{"compound": "PtPdEu2Ge6", "space_group": "Amm2, No. 38", "method": "MACE-MPA-0 (machine-learned potential)", "E_f [eV/atom]": -0.63}
{"compound": "Al2LiTi3", "space_group": "Cmmm, No. 65", "method": "HSE06", "E_f [eV/atom]": -0.14}
{"compound": "NaSnH", "space_group": "P21/m", "method": "r²SCAN", "E_f [eV/atom]": -0.16}
{"compound": "BaAuGaSn2", "space_group": "I4mm", "method": "GGA-PBEsol", "E_f [eV/atom]": -0.61}
{"compound": "Ru3LuB", "space_group": "Pm-3m, No. 221", "method": "r²SCAN", "E_f [eV/atom]": -0.34}
{"compound": "MgSbS2Br", "space_group": "C2/m", "method": "LDA", "remark": "doubtful: it includes the strain energy of another functional's geometry", "E_f [eV/atom]": -1.06}
{"compound": "Ga2BNP2", "space_group": "Cm, No. 8", "method": "rVV10", "remark": "doubtful: it includes the strain energy of another functional's geometry", "E_f [eV/atom]": -0.29}
{"compound": "SnKAs", "space_group": "P3m1, No. 156", "method": "GGA-PBEsol", "E_f [eV/atom]": -0.38}
{"compound": "PtNa2S2", "space_group": "Cmc21, No. 36", "method": "LDA", "E_f [eV/atom]": -0.96}
{"compound": "CaCuGaAl2", "space_group": "I4mm", "method": "HSE06", "E_f [eV/atom]": -0.39}
{"compound": "CoTi4Si", "space_group": "I422, No. 97", "method": "MACE-MPA-0 (machine-learned potential)", "E_f [eV/atom]": -0.46}
{"compound": "Cu2BeGeSe4", "space_group": "I-4, No. 82", "method": "r2SCAN+D3(BJ)", "E_f [eV/atom]": -0.44}
{"compound": "ZnHg3Se2Te2", "space_group": "Amm2, No. 38", "method": "PET-MAD-S 1.6+D3(BJ) (machine-learned potential)", "E_f [eV/atom]": -0.31}
{"compound": "AlHf4B2Te", "space_group": "P-6m2, No. 187", "method": "TM", "E_f [eV/atom]": -0.59}
{"compound": "Nb2PbO6", "space_group": "C2/m, No. 12", "method": "AM05", "E_f [eV/atom]": -2.41}
{"compound": "Y2ScP", "space_group": "R-3m, No. 166", "method": "MACE-MPA-0 (machine-learned potential)", "E_f [eV/atom]": -0.64}